DFT results

Crystal; Symmetry; System; Theory; Result; experimental value
Al3P2As; #115; -; WC; calculated bandgap energy 1.32 eV; -
KNO2; C2; -; PBEsol; E_form -1.01 eV per atom; KNO2 (orthorhombic): formation enthalpy -369.82 kJ/mol (298.15 K)
LuScB2O6; #148; +1% uniaxial strain along [0001]; PET-OMat-S (machine-learned potential); "strain energy per atom 0.458 meV/atom; uniaxial normal stress (compression negative) 1.377 GPa"; -
Pb2CdSnS4; R-3m; -; PET-OMat-S (machine-learned potential); E_form -0.50 eV per atom; -